DFT results

ZrTi2H3 (Ama2), neutral Ti-on-Zr antisite, 24-atom cell by GGA-PBE -> DOS within ~0.4 eV of E<sub>F</sub> 0.665 states/eV per atom
ordered TiGe<sub>0.25</sub>Si<sub>1.75</sub> (C2) by BLYP -> DOS within ~0.4 eV of E<sub>F</sub> 0.371 states/eV per atom
TiMoSe2Te2 (P3m1) by r²SCAN+D3(BJ) -> DOS within ~0.4 eV of E<sub>F</sub> 0.308 states/eV per atom
iridium nickel arsenide IrNiAs (P4/nmm), neutral iridium on the arsenic site, 24-atom supercell by GGA-PBE -> DOS within ~0.4 eV of E<sub>F</sub> 0.704 states/eV per atom
MoCoNi3Si7 (R3m), neutral Mo-on-Si antisite (site 7 of 7), 36-atom cell by DFT-LDA -> DOS within ~0.4 eV of E<sub>F</sub> 0.460 states/eV per atom
titanium niobium tantalum carbide Ti<sub>2</sub>NbTa<sub>2</sub>C<sub>5</sub> (C2/m), neutral titanium monovacancy, 30-atom supercell by GGA-PBEsol -> DOS within ~0.4 eV of E<sub>F</sub> 0.264 states/eV per atom
W3MoTe8 (Pm), Bi substituting for Te (site 6 of 8), 12.5% Bi by PBE+D3(BJ) -> DOS within ~0.4 eV of E<sub>F</sub> 0.373 states/eV per atom
A15 Ti<sub>3</sub>Au by r²SCAN -> DOS within ~0.4 eV of E<sub>F</sub> 1.000 states/eV per atom
SnCSi<sub>4</sub> (Cm) by r²SCAN -> DOS within ~0.4 eV of E<sub>F</sub> 0.140 states/eV per atom
Ti-Sn compound Ti<sub>2</sub>Sn (P6<sub>3</sub>/mmc), indium substitutional on tin, dopant: In, 8.33% by r²SCAN (remark: doubtful: the average over energy may be far from the value at the Fermi level itself, and can even change the other way) -> DOS within ~0.4 eV of E<sub>F</sub> 0.740 states/eV per atom
Pt-Cu-Al compound PtCu<sub>3</sub>Al<sub>8</sub> (C222) by RPBE -> DOS within ~0.4 eV of E<sub>F</sub> 0.365 states/eV per atom
CdPd<sub>5</sub>Au<sub>3</sub>In<sub>3</sub>Sn<sub>3</sub> (P31m), widely separated impurity pair by LAK -> DOS within ~0.4 eV of E<sub>F</sub> 0.320 states/eV per atom
WMoGeSi3 (Cm), Ga substituting for Ge, 25% Ga by GGA-PBEsol -> DOS within ~0.4 eV of E<sub>F</sub> 0.220 states/eV per atom
hafnium zirconium nitride Hf<sub>5</sub>ZrN<sub>6</sub> (P-6m2) by GGA-PBE -> DOS within ~0.4 eV of E<sub>F</sub> 0.249 states/eV per atom
ordered Hf<sub>0.25</sub>Ti<sub>0.75</sub>Si<sub>2</sub> (Amm2), indium substitutional on silicon (next to 2 Hf, 6 Si and 4 Ti), dopant: In, 4.17% by DFT-LDA -> DOS within ~0.4 eV of E<sub>F</sub> 0.294 states/eV per atom
tungsten tetraboride (WB<sub>4</sub>) (Immm), molybdenum substitutional on tungsten, (001)-oriented, in-plane biaxial strain of +1.5%, 1 of 6 sites doped by GGA-PBE -> DOS within ~0.4 eV of E<sub>F</sub> 0.107 states/eV per atom
lead ruthenium oxide PbRuO<sub>3</sub> (I4/mcm) by GGA-PBEsol -> DOS within ~0.4 eV of E<sub>F</sub> 0.620 states/eV per atom, DOS spin polarization near E<sub>F</sub> -22.81 %, largest single-site spin moment (m<sub>max</sub>) 0.694 μB
hexagonal Ti<sub>3</sub>Sn, neutral tin monovacancy, 24-atom supercell by DFT-LDA (remark: doubtful: the average over energy may be far from the value at the Fermi level itself, and can even change the other way) -> DOS within ~0.4 eV of E<sub>F</sub> 1.269 states/eV per atom
tantalum niobium tungsten phosphide TaNbWP<sub>3</sub> (P3m1), vanadium substitutional on tantalum, 1 out of 4 by GGA-PBEsol -> DOS within ~0.4 eV of E<sub>F</sub> 0.360 states/eV per atom
Ni-Cu-Al compound Ni<sub>3</sub>CuAl<sub>4</sub> (P4/mmm), platinum substitutional on nickel (site 2 of 3), 1 out of 12 by GGA-PBEsol -> DOS within ~0.4 eV of E<sub>F</sub> 0.319 states/eV per atom
trinickel silicide (Ni<sub>3</sub>Si) (P4/mmm), at a (001) biaxial strain of +2% by GGA-PBEsol -> DOS within ~0.4 eV of E<sub>F</sub> 0.526 states/eV per atom
cementite-type Pd<sub>3</sub>P by GGA-PBE -> DOS within ~0.4 eV of E<sub>F</sub> 0.388 states/eV per atom
B1 zirconium mononitride by GGA-PBE -> DOS within ~0.4 eV of E<sub>F</sub> 0.326 states/eV per atom
Ti-Ta-Nb-Ru compound Ti<sub>2</sub>TaNbRu<sub>4</sub> (P4/mmm) by GGA-PBEsol -> DOS within ~0.4 eV of E<sub>F</sub> 0.793 states/eV per atom